Formula; Symmetry; Theory; Volume [Å³/atom]
Ag₄SiGeTe₆; Cm, No. 8; DFT-r2SCAN; 30.9